HgZnSeTe [R3m]
functional: PBE0
calculated smallest direct gap: 0.768 eV

K2RbSbCl6 [Fm-3m]
functional: HSE06@PBE
calculated band gap: 4.1 eV

Cd2SSe [P3m1]
functional: GGA-PBE
lattice constant a: 4.278 Å
lattice constant c: 6.987 Å
density: 5.035 g/cm³
mean distance to the nearest neighbour: 2.593 Å

TiMgO$_{3}$ [Pm$\bar{3}$m, #221]
functional: PBE+U
calculated band gap: 1.6 eV
lab value: TiMgO3 (R-3): band gap = 3.7 eV (298 K)

α-CsCl [Pm$\bar{3}$m, #221], pressurized to 2 GPa
functional: GGA-PBEsol
calculated smallest direct gap: 5.074 eV
lab value: CsCl (Pm-3m) at ambient pressure: band gap = 8.1 eV

Si$_{5}$Ge$_{7}$ [Cm, #8], pressurized to 3 GPa
functional: GFN1-xTB (tight binding)
volume: 22 Å³/atom

rhombohedral BiAlO3 [R3c]
functional: r2SCAN meta-GGA
calculated smallest direct gap: 3.424 eV

ordered SrZr$_{0.5}$Ti$_{0.5}$O$_{3}$ [I4/m, #87], +1% [001] uniaxial strain, lateral dimensions fixed
functional: r2SCAN meta-GGA
energy relative to the unstrained cell: 1.361 meV/atom
uniaxial stress, positive in tension: 3.329 GPa

ordered In$_{0.5}$Ga$_{0.5}$Se$_{0.5}$Te$_{0.5}$ [R3m, #160], biaxially strained by -1% in the (0001) plane
functional: PBE+D3(BJ)
lowest optical phonon at the zone centre (negative if imaginary): 42.63 cm⁻¹

ordered Ta$_{0.25}$Nb$_{0.75}$As$_{0.5}$P$_{0.5}$ [Pmm2, #25]
functional: PET-MAD-S 1.6 (machine-learned potential)
remark: without LO-TO splitting
highest zone-center phonon frequency: 348 cm-1

Sn$_{5}$ZnO$_{6}$ [Cm, #8]
functional: PBE+D3(BJ)
density: 6.044 g/cm³
mean distance to the nearest neighbour: 2.141 Å
lattice constant a: 10.84 Å
lattice constant b: 5.432 Å
lattice constant c: 7.172 Å
β of the conventional cell: 100.7 °

Cd$_{2}$PCl [P3m1, #156]
functional: GGA-PBE
remark: without LO-TO splitting
highest zone-center phonon frequency: 290 cm-1